## the reaction CH3CH2I* → CH2CH2I* + H* on Ru(0001) precovered with 2.0 CH2CHCHCH2 per nm², 1.02 nm² cell
rev-vdW-DF2 results
remark: this method missed its lab check on clean surfaces' barriers; the saddle is mainly another motion than the bond's breaking; further bonds break past the saddle; the top lies below the separated reactants or products
activation energy from the adsorbed reactant: 0.16 eV